Simulation summary

crystal, space group, case, method, result
WCo2, P-3m1, on the lattice of FeCo2, DFT (PBE), electronic DOS in a window of about ±0.2 eV centered on the Fermi energy 1.084 states/eV per atom; avg. Fermi velocity vF 3.366 10⁵ m/s
ordered Hg0.8Zn0.2S, "R3m, #160", -, BLYP, volume per atom 27.4 Å³/atom
CdZnS2, R3m, -, DFT (PBE), density ρ 4.356 g/cm3; average nearest-neighbor distance 2.409 Å; unit cell dimension a 4.010 Å; c-axis lattice parameter 19.86 Å; average S-site bond length (4 nearest neighbors) 2.468 Å
Mg5Zn2O7, "C2/m, #12", -, HSE06@PBE, calculated energy band gap 4.89 eV